1. orthorhombic Ag2ZnIn2S5 (C2221), temperature: 300: derived from AMSET without the carriers' screening of phonons (r²SCAN's bands fitted to HSE06's, with spin-orbit coupling), and from the phonons' Boltzmann equation (r²SCAN) peak figure of merit with holes at 900 K for the lattice scaled from 300 K 1.232
2. cubic TiW3N4 (Pm-3m): r²SCAN, with independent particles film's extinction coefficient k at 248 nm 1.29, film's refractive index n at 248 nm 1.64
3. rhombohedral Ca4Se3S (R3m): Boltzmann equation in r²SCAN+rVV10 share of the lattice thermal conductivity that is tunnelling between modes at 300 K by the Boltzmann equation in r2SCAN 3.27 %, ratio of the best direction's lattice thermal conductivity to the worst's at 300 K by the Boltzmann equation in r2SCAN 1.69, lattice thermal conductivity in its worst direction at 300 K by the Boltzmann equation in r2SCAN 2.95 W/(m K), mean width of the phonons, as a share of their frequency, at 300 K by the Boltzmann equation in r2SCAN 1.69 %, mean lattice thermal conductivity at 300 K by the Boltzmann equation in r2SCAN 4.31 W/(m K), mean lattice thermal conductivity in r2SCAN with dispersion forces at 300 K in grains of 20 nm 2.28 W/(m K)
4. rhombohedral Fe6Ga (R-3m): DFT (r2SCAN) width of the hyperbolic range of photon energy 0.00 eV, chroma C* 4, lightness L* 78, redness a* 1, yellowness b* 4, least plasma energy over polarisations 5.07 eV
5. orthorhombic Sr2La2O5 (Cmce): PBE0 net magnetic moment 0.00 μB per atom
6. Co13Ni16 (I-43m): r²SCAN, at 300 K with vibrations volume at 300 K with vibrations by r2SCAN 10.93 Å³ per atom
7. ZrCoBi (F-43m): hybrid DFT (HSE06) computed band gap 1.31 eV
8. monoclinic InSbS3 (P21/m): r²SCAN+rVV10 bulk modulus 41 GPa